Simulation summary

transition-state theory on r²SCAN+rVV10 gives H2 adsorbed on amorphous Al2O3 with 7.2 OH per nm², carrying the product of O-H* + RuO4 → O-RuO3(OH)* (1.11 nm² cell, gas at 10 Pa) (remark: not checked against measurements; one patch of a glass that a learned potential made; the slab has a lower form) a log10 of the equilibrium fractional coverage by the intact molecule at 250 °C, ignoring reactions of -7.7.
LAK + Landauer transport gives the Σ9 (114)[1-10] symmetric tilt grain boundary in rock-salt TiC (remark: the same calculation in r2SCAN missed its lab check on pure metals' clean boundaries) an area-normalized resistance of 6.97 fΩ m², an average reflection probability R of 69.2 % and a Landauer conductance divided by cross-sectional area of 0.09921 ×10¹⁵ S/m².
HSE06 on r²SCAN geometries predicts that an O atom (neighbours Zn at 1.97 Å (which has 3 O), Zn at 1.97 Å (4 O), Zn at 2.11 Å (4 O), In at 2.15 Å (5 O); 3.37 Å from the defect) at an O vacancy (charge +1; the missing O was bonded to 1 In and 3 Zn; nearest metals Zn at 1.7 Å, Zn at 2.3 Å, Zn at 2.4 Å, In at 2.6 Å and Zn at 3.3 Å) in amorphous In-Zn oxide (In:Zn = 1:5) (remark: not checked against measurements; a learned potential made the glass; this form is never the stable one in HSE06) has an A_iso(¹⁷O) of -51.1 MHz, a principal value of A(¹⁷O) with the smallest magnitude of -37.9 MHz, a principal value of A(¹⁷O) with the second-largest magnitude of -38.2 MHz and a largest-magnitude ¹⁷O A-tensor principal component of -77.1 MHz.
scalar-relativistic r²SCAN predicts that an isolated neutral K–Sc atom pair (lowest electronic state found, spin-unrestricted) has a net number of unpaired electrons at 0.2 Å of 2, a net number of unpaired electrons at 0.25 Å of 2, a net number of unpaired electrons at 0.3 Å of 0.00, a net number of unpaired electrons at 0.35 Å of 0.00, a net number of unpaired electrons at 0.4 Å of 2 and a net number of unpaired electrons at 0.45 Å of 2.
r2SCAN gives a substitutional aluminum impurity at the lead site (Al_Pb) in macedonite (PbTiO3) a minimum Al–O interatomic distance in charge state +1 of 1.80 Å, an off-center displacement of Al (charge state +1) of 1.30 Å, a minimum Al–O interatomic distance in charge state 0 of 1.80 Å and an off-center displacement of Al (charge state 0) of 1.32 Å.
r²SCAN+rVV10 predicts that CO2 on an isolated h-BN monolayer (no support) (coverage 0.74 per nm², intact) has a shortest nonbonded distance from C of the adsorbed species to N of the substrate surface of 3.10 Å and a largest change in C-O bond length on adsorption of 0.001 Å.
r2SCAN gives an O atom (bonded to 2 In and 2 Zn; 2.70 Å from the defect) (the higher in shift of 2 such) at interstitial H (charge -1; as a hydroxyl; nearest metals Zn at 2.2 Å, Zn at 2.3 Å, In at 2.5 Å, In at 2.6 Å and In at 2.6 Å) in amorphous indium zinc oxide with an atomic In:Zn ratio of 1:3 (remark: not checked against measurements; a learned potential made the glass; it may ionize in a larger cell; metals trap two of the electrons, and in HSE06 such forms are almost never as stable as charge +1; includes a lasting rearrangement of the glass; without the cell's charged background, about 0.2 eV higher per unit of positive charge; with the core hole its sign may differ) an initial-state ΔBE(O 1s) vs. the O mean in the defect-free film of 0.10 eV and an initial-state O 1s core-level binding energy shift relative to the same atom in the defect-free structure of -0.22 eV.
r²SCAN with HSE06 band edges gives interstitial Pd in wurtzite ZnO (P63mc) (remark: a lower state may be missing; a further charge may be stable; a charge may not be stable) a maximum stable charge state, q_max of 3 e.